DFT results

r²SCAN+rVV10 run on Li2TeS3 in P21/c finished: E_f = -0.81 eV atom⁻¹
r²SCAN+rVV10 run on Cu(H2PO2)2 in Pbca finished: E_f = -1.05 eV atom⁻¹
r²SCAN+rVV10 run on rhombohedral CaAl2As2(10-14) surface in R-3m finished: E_vac − E_VBM = 3.54 eV
r2SCAN meta-GGA run on orthorhombic TaMnP(101) surface in Pnma finished: workfunction = 4.24 eV